First-principles data

r2SCAN on HSE06 geometries predicts that an Os dopant on a Ga site (OsGa) in ZB GaAs (charge 0, spin 1/2, about C3v symmetry, nucleus: As with 4 Ga at 2.45 Å, 6.12 Å from the atom with the most spin, mean of 3 alike) (remark: sensitive to the k-mesh; rough, as it's sensitive to the k-mesh) has a C_Q(⁷⁵As) of 7.06 MHz.